DFT results

When the (010) surface of H-LaBO3 (space group P21/m) (5.1 Å film) is calculated with CHGNet 0.3.0 (machine-learned potential), the surface energy is 0.72 J/m².